Formula & Symmetry & Theory & Result \\
\hline
Rb2RhAgH6 & P-3m1 & r2SCAN + spin-orbit coupling & valence spin splitting 0.00 meV; valence spin splitting coefficient α 0.00 eV Å; conduction spin splitting 0.00 meV; conduction spin splitting coefficient α 0.00 eV Å \\
AsSb$_{3}$Sn & Cc, monoclinic & r2SCAN + spin-orbit coupling & valence spin splitting 52 meV; valence spin splitting coefficient α 1.0 eV Å; conduction spin splitting 7 meV; conduction spin splitting coefficient α 0.17 eV Å \\
F$_{4}$GeRb$_{2}$ & Cmcm, orthorhombic & r2SCAN + spin-orbit coupling & valence spin splitting 0.00 meV; valence spin splitting coefficient α 0.00 eV Å; conduction spin splitting 0.00 meV; conduction spin splitting coefficient α 0.00 eV Å \\
C$_{14}$H$_{15}$N$_{3}$O$_{4}$ & P$\bar{1}$, triclinic & r2SCAN + spin-orbit coupling & valence spin splitting 0.00 meV; valence spin splitting coefficient α 0.00 eV Å; conduction spin splitting 0.00 meV; conduction spin splitting coefficient α 0.00 eV Å \\
LaVON2 & P1 & r2SCAN + spin-orbit coupling & valence spin splitting 0.00 meV; conduction spin splitting 0.00 meV \\
Br$_{2}$Cl$_{2}$PdRb$_{2}$ & Cmmm, orthorhombic & r2SCAN + spin-orbit coupling & valence spin splitting 0.00 meV; valence spin splitting coefficient α 0.00 eV Å; conduction spin splitting 0.00 meV; conduction spin splitting coefficient α 0.00 eV Å \\
C$_{16}$H$_{12}$ClFO$_{2}$S & P$\bar{1}$, triclinic & r2SCAN + spin-orbit coupling & valence spin splitting 0.00 meV; valence spin splitting coefficient α 0.00 eV Å; conduction spin splitting 0.00 meV; conduction spin splitting coefficient α 0.00 eV Å \\
HgNpO$_{6}$Sc & P312, trigonal & r2SCAN + spin-orbit coupling & valence spin splitting 480 meV; conduction spin splitting 48 meV \\
C$_{4}$H$_{16}$N$_{2}$O$_{8}$S$_{2}$Zn & C2/m, monoclinic & r2SCAN + spin-orbit coupling & valence spin splitting 0.00 meV; valence spin splitting coefficient α 0.00 eV Å; conduction spin splitting 0.00 meV; conduction spin splitting coefficient α 0.00 eV Å \\
Ba3CaBi2O9 & Immm & r2SCAN + spin-orbit coupling & valence spin splitting 0.00 meV; valence spin splitting coefficient α 0.00 eV Å; conduction spin splitting 0.00 meV; conduction spin splitting coefficient α 0.00 eV Å \\
BaBeSiO4 & Cm & r2SCAN + spin-orbit coupling & valence spin splitting 0.00 meV; conduction spin splitting 0.00 meV \\
Ba$_{2}$Hf$_{2}$O$_{7}$Sr & I4/mmm, tetragonal & r2SCAN + spin-orbit coupling & valence spin splitting 0.00 meV; valence spin splitting coefficient α 0.00 eV Å; conduction spin splitting 0.00 meV; conduction spin splitting coefficient α 0.00 eV Å \\